DFT results

We ran r²SCAN on HSE06 geometries on zinc replacing silicon (ZnSi) in 3C-SiC in F4̄3m, #216 (3C polytype, charge 0, spin 1, about C3v symmetry, nucleus: C with 4 Si at 1.88 to 1.89 Å, 2.95 Å from the atom with the most spin, mean of 3 alike) and found that its Voronoi spin population of the atom is 0.032 electrons.

We ran r²SCAN on HSE06 geometries on the complex formed by tantalum replacing hafnium and lanthanum replacing hafnium (TaHf–LaHf) in monoclinic HfO₂ in P2₁/c, #14 (charge -1, spin 1/2, about C1 symmetry, nucleus: Hf with 7 O at 2.04 to 2.24 Å, 3.5 Å from the atom with the most spin) and found that its Voronoi spin population of the atom is 0.004 electrons.

When F on O's site next to La on Hf's site in HfSiO4 in I41/amd (charge -1, spin 1/2, about Cs symmetry, nucleus: Si with 4 O at 1.64 to 1.68 Å, 2.87 Å from the atom with the most spin) is calculated with DD-PBE0 on HSE06 geometries (remark: this charge is never the stable one), the Voronoi spin population of the atom is 0.123 electrons.

When Y on Al's site next to a vacancy of N in wurtzite AlN in P63mc (charge -2, spin 1/2, about Cs symmetry, nucleus: Y with 4 N at 2.22 to 2.90 Å, part of the defect and with the most spin) is calculated with r²SCAN on HSE06 geometries, the Voronoi spin population of the atom is 0.259 electrons.

We ran PBEsol on HSE06 geometries on Ga on Si's site next to Te on Si's site in diamond cubic Si in Fd-3m (charge 0, spin 1/2, about C3v symmetry, nucleus: Ga with 3 Si at 2.37 Å and 1 Te at 2.72 Å, part of the defect, 4.32 Å from the atom with the most spin) (remark: the cell is far too small for this state; sensitive to the k-mesh) and found that its Voronoi spin population of the atom is 0.017 electrons.

We ran DD-PBE0 on HSE06 geometries on copper replacing gallium (CuGa) in zinc-blende GaP in F4̄3m, #216 (charge -1, spin 1/2, about C1 symmetry, nucleus: Ga with 4 P at 2.34 to 2.37 Å, 3.87 Å from the atom with the most spin) and found that its Voronoi spin population of the atom is 0.001 electrons.

We ran r²SCAN on HSE06 geometries on molybdenum replacing zirconium (MoZr) in monoclinic ZrO₂ in P2₁/c, #14 (charge +1, spin 1/2, about C1 symmetry, nucleus: Mo with 7 O at 1.88 to 2.31 Å, part of the defect and with the most spin) and found that its Voronoi spin population of the atom is 0.808 electrons.

When osmium replacing silicon (OsSi) in β-Si₃N₄ (charge -1, spin 1/2, about Cs symmetry, nucleus: Si with 4 N at 1.66 to 1.75 Å, 3.09 Å from the atom with the most spin, mean of 2 alike) is calculated with DD-PBE0 on HSE06 geometries, the Voronoi spin population of the atom is 0.016 electrons.

We ran HSE06 hybrid DFT on the complex formed by a vacancy on the oxygen sublattice and tungsten replacing hafnium (VO–WHf) in HfZrO₄ in Pc, #7 (polar orthorhombic phase, Hf and Zr in alternate (001) planes, charge -1, spin 1/2, on the O site with 1 Hf and 2 Zr at a mean 2.11 Å, about C1 symmetry, nucleus: Hf with 7 O at 2.04 to 2.25 Å, 3.43 Å from the atom with the most spin) (remark: this charge is never the stable one; the ground state is unsure) and found that its Voronoi spin population of the atom is 0.003 electrons and its Nd↑ − Nd↓ in the atom's PAW sphere is 0.001 electrons.

We ran r²SCAN on HSE06 geometries on F on N's site next to Zn on Ga's site in wurtzite GaN in P63mc (charge 0, spin 1/2, about C1 symmetry, nucleus: F with 2 Ga at 1.98 to 1.99 Å and 1 Zn at 2.20 Å, part of the defect, 2.64 Å from the atom with the most spin) (remark: this charge is never the stable one) and found that its Voronoi spin population of the atom is 0.121 electrons.

We ran PBEsol on HSE06 geometries on the complex formed by lithium at an interstitial site and aluminum replacing silicon (Liᵢ–Al_Si) in alpha-quartz SiO₂ in P3₂21, #154 (charge -1, spin 1/2, about C1 symmetry, nucleus: Si with 4 O at 1.63 to 1.70 Å and 1 Li at 2.62 Å, 2.65 Å from the atom with the most spin) (remark: this charge is never the stable one) and found that its Voronoi spin population of the atom is 0.178 electrons.

When mercury at a substitutional site (HgGe) in diamond-cubic Ge in Fd3̄m, #227 (at the measured lattice, charge -1, spin 1/2, about Cs symmetry, nucleus: Ge with 3 Ge at 2.42 to 2.45 Å and 1 Hg at 2.51 Å, 4.1 Å from the atom with the most spin, mean of 2 alike) is calculated with PBEsol on HSE06 geometries (remark: probably depends on the cell's size; sensitive to the k-mesh), the Voronoi spin population of the atom is 0.032 electrons.

When the complex formed by fluorine replacing oxygen and fluorine replacing oxygen (FO–FO) in theta-Al₂O₃ (charge -1, spin 1/2, on the O site with 3 Al at a mean 1.83 Å and the O site with 3 Al at a mean 1.79 Å, about C1 symmetry, nucleus: Al with 2 O at 1.83 to 1.87 Å, 1 F at 1.98 Å and 1 Al at 2.46 Å, with the most spin) is calculated with HSE06 hybrid DFT, the Voronoi spin population of the atom is 0.269 electrons, the Ns↑ − Ns↓ in the atom's PAW sphere is 0.005 electrons, the PAW-sphere p spin population of the atom is 0.077 electrons and the Nd↑ − Nd↓ in the atom's PAW sphere is 0.022 electrons.

When La on Zr's site next to interstitial H in ZrSiO4 in I41/amd (charge -1, spin 1/2, about C1 symmetry, nucleus: La with 8 O at 2.31 to 2.57 Å, part of the defect, 3.74 Å from the atom with the most spin) is calculated with PBEsol on HSE06 geometries (remark: this charge is never the stable one), the Voronoi spin population of the atom is 0.005 electrons.

When iridium replacing tin (IrSn) in rutile SnO₂ (charge +2, spin 1/2, about D2h symmetry, nucleus: Sn with 6 O at 2.05 to 2.08 Å, 5.87 Å from the atom with the most spin, mean of 4 alike) is calculated with r²SCAN on HSE06 geometries, the Voronoi spin population of the atom is 0.000 electrons.

When gold replacing gallium (AuGa) in ZB GaAs (charge 0, spin 1, about C3v symmetry, nucleus: As with 3 Ga at 2.42 to 2.43 Å and 1 Au at 2.47 Å, 2.47 Å from the atom with the most spin) is calculated with DD-PBE0 on HSE06 geometries (remark: the ground state is unsure; sensitive to the k-mesh), the Voronoi spin population of the atom is 0.033 electrons.